DFT results

crystal & space group & system & functional & result \\
\hline
ZnFe$_{2}$GeN$_{4}$ & I$\bar{4}$2m, no. 121 & - & DFT (r2SCAN) & heat of formation -0.20 eV per atom \\
Li$_{2}$CrSi$_{4}$O$_{10}$ & P$\bar{1}$, no. 2 & - & r2SCAN+U+rVV10 & theoretical density 2.62 g/cc; formation energy ΔE$_{cp}$ relative to the most competing phases 61 meV per atom \\
AgOF & P$\bar{1}$, no. 2 & - & DFT (r2SCAN) & average volume per atom 15.0 Å3/atom \\
Bi2CuInO6 & P1 & - & r2SCAN+rVV10 & largest atomic magnetic moment 0.62 μ_B; magnetic polarization J 0.00 T; lowest energy among non-FM spin configurations, referenced to FM -6.1 meV per magnetic atom \\
Sc$_{2}$FeRh$_{4}$AlB$_{2}$ & Pmc2$_{1}$, no. 26 & - & DFT (r2SCAN) & heat of formation -0.84 eV per atom \\
SrLa & P2/c, no. 13 & - & DFT (r2SCAN) & theoretical density 4.05 g/cc; cohesive energy E$_{c}$ 2.72 eV per atom; density of states at the Fermi energy 0.67 per eV per atom \\
Na$_{2}$RuTaO$_{6}$ & P2$_{1}$/c, no. 14 & - & hybrid DFT (HSE06) & calculated electronic band gap 1.45 eV \\
Ta$_{2}$Ir$_{5}$Si & I4/mmm, no. 139 & - & DFT (r2SCAN) & theoretical density 18.78 g/cc; formation energy ΔE$_{cp}$ relative to the most competing phases 136 meV per atom; cohesive energy E$_{c}$ 7.67 eV per atom; density of states at the Fermi energy 0.40 per eV per atom \\
Al1 In1 Mg1 S6 Si1 & P3$_{1}$, no. 144 & - & DFT (r2SCAN) & calculated electronic band gap 2.87 eV \\
In$_{2}$S & P6$_{3}$/mmc, no. 194 & (0001) surface plane & r2SCAN+rVV10 & E$_{vac}$ − E$_{F}$ 4.11 eV \\
Al6Ge & Fm-3m & - & DFT (r2SCAN) & theoretical density 3.08 g/cc; formation energy ΔE$_{cp}$ relative to the most competing phases 206 meV per atom; cohesive energy E$_{c}$ 3.43 eV per atom; density of states at the Fermi energy 0.31 per eV per atom \\
MgNb$_{2}$RuSe$_{6}$ & P2/m, no. 10 & - & r2SCAN+rVV10 & heat of formation -0.93 eV per atom \\